{"formula": "MgCd₃Si₄P₈", "sg": "P1", "xc": "HSEsol", "calculated band gap [eV]": 2.30}
{"formula": "Sr₃In₄Ga₂As₆", "sg": "P2/m", "xc": "r²SCAN", "net magnetic moment [μB per atom]": 0.00}
{"formula": "KZnGa₂P₃", "sg": "Ama2", "xc": "r²SCAN", "net magnetic moment [μB per atom]": 0.00}
{"formula": "KLa₂Ga₃Ge₅As₄O₂", "sg": "P2₁/m", "xc": "HSE06", "calculated band gap [eV]": 0.69}
{"formula": "HfTiNb₂", "sg": "F4̄3m", "xc": "PBEsol", "density [g/cm³]": 9.45, "energy above competing phases [meV/atom]": 87, "states at Fermi level [per eV per atom]": 1.89}
{"formula": "Zn₂GaAl₂", "sg": "I4/mmm", "xc": "vdW-DF-cx", "volume [Å³ per atom]": 15.8}
{"formula": "K2Cu3Se3", "sg": "P4/nmm", "xc": "r²SCAN+rVV10", "volume [Å³ per atom]": 21.4}
{"formula": "Ca₆FeN₅(101̄4) surface", "sg": "R3c", "xc": "r²SCAN", "surface energy [J/m²]": 0.76}